DFT results

When In_i diffusion in Ta2AlC (P63/mmc, #194) is calculated with r2SCAN, the In magnetic moment at the saddle point is 0 μB, the transition-state relaxation volume is 17.5 Å³, the minimum In-Ta distance at the transition state is 2.90 Å and the minimum In-Al distance at the transition state is 2.92 Å.